{"formula": "Cd5SeTe4", "sg": "R3m", "xc": "r2SCAN", "remark": "without LO-TO splitting", "maximum zone-center phonon frequency (no LO-TO splitting) [cm⁻¹]": 183}
{"formula": "K4ZnSb2 (potassium zinc antimonide)", "sg": "R-3m", "case": "+2% biaxial strain in the (10-10) plane, other dimensions held", "xc": "PBEsol", "remark": "without LO-TO splitting", "maximum zone-center phonon frequency (no LO-TO splitting) [cm⁻¹]": 273}
{"formula": "Sc6O (scandium oxide)", "sg": "P-31m", "case": "at 1.5 GPa", "xc": "MACE-MPA-0 (machine-learned potential)", "remark": "without LO-TO splitting", "maximum zone-center phonon frequency (no LO-TO splitting) [cm⁻¹]": 389}
{"formula": "Pt-Ni compound Pt7Ni2", "sg": "P-31m", "case": "at 5 GPa", "xc": "PET-OMat-S (machine-learned potential)", "remark": "without LO-TO splitting", "maximum zone-center phonon frequency (no LO-TO splitting) [cm⁻¹]": 214}
{"formula": "AgGaTe2", "sg": "I-42d", "case": "+1.2% shear strain between [100] and [001]", "xc": "r2SCAN", "remark": "without LO-TO splitting", "maximum zone-center phonon frequency (no LO-TO splitting) [cm⁻¹]": 201}
{"formula": "Al2SSeTe", "sg": "Cc", "xc": "HSE06", "remark": "without LO-TO splitting", "maximum zone-center phonon frequency (no LO-TO splitting) [cm⁻¹]": 462}
{"formula": "BrHILa", "sg": "P6_3mc", "xc": "HSE06+D3", "remark": "without LO-TO splitting", "maximum zone-center phonon frequency (no LO-TO splitting) [cm⁻¹]": 953}
{"formula": "Cd2HgZnTe4 (cadmium mercury zinc telluride)", "sg": "P3m1", "case": "+2.25% shear strain between [0001] and [11-20]", "xc": "HSE06", "remark": "without LO-TO splitting", "maximum zone-center phonon frequency (no LO-TO splitting) [cm⁻¹]": 177}
{"formula": "Mg3ZnO4 (magnesium zinc oxide)", "sg": "P4/nmm", "case": "-1.5% biaxial strain in the (001) plane", "xc": "PBEsol", "remark": "without LO-TO splitting", "maximum zone-center phonon frequency (no LO-TO splitting) [cm⁻¹]": 645}
{"formula": "As2CuO2Y2Zn", "sg": "P-4m2", "xc": "HSE06", "remark": "without LO-TO splitting", "maximum zone-center phonon frequency (no LO-TO splitting) [cm⁻¹]": 532}
{"formula": "Zr-Cu-Ni-Ga compound ZrCu2Ni2Ga", "sg": "Imm2", "case": "+0.5% biaxial strain in the (001) plane", "xc": "PET-OMat-S (machine-learned potential)", "remark": "without LO-TO splitting", "maximum zone-center phonon frequency (no LO-TO splitting) [cm⁻¹]": 357}
{"formula": "Na3CrH6 (sodium chromium hydride)", "sg": "R-3", "xc": "r2SCAN", "remark": "without LO-TO splitting", "maximum zone-center phonon frequency (no LO-TO splitting) [cm⁻¹]": 1669}
{"formula": "Cu-Al compound Cu2Al3", "sg": "P-3m1", "case": "-1% uniaxial strain along [11-20]", "xc": "PET-MAD-S 1.6 (machine-learned potential)", "remark": "without LO-TO splitting", "maximum zone-center phonon frequency (no LO-TO splitting) [cm⁻¹]": 359}
{"formula": "SrMgC2O6", "sg": "R-3", "case": "+2% biaxial strain in the (0001) plane, other dimensions held", "xc": "PBEsol", "remark": "without LO-TO splitting", "maximum zone-center phonon frequency (no LO-TO splitting) [cm⁻¹]": 1413}
{"formula": "V5Si (vanadium silicide)", "sg": "Cmmm", "case": "at 3 GPa", "xc": "PET-OMAD-S (machine-learned potential)", "remark": "without LO-TO splitting", "maximum zone-center phonon frequency (no LO-TO splitting) [cm⁻¹]": 403}
{"formula": "Mg-Hf-Co-Ga compound MgHfCoGa", "sg": "F-43m", "xc": "SevenNet-l3i5 (machine-learned potential)", "remark": "without LO-TO splitting", "maximum zone-center phonon frequency (no LO-TO splitting) [cm⁻¹]": 255}